Calculated properties

RPBE predicts that grain boundary diffusion of Ga along the Σ3(111)[1-10] symmetric tilt boundary of fcc Cu (remark: the same calculation in r2SCAN missed its lab check) has a segregation energy from the Cu lattice interior, most stable bulk site as reference (negative = stable segregation) of 0.00 eV.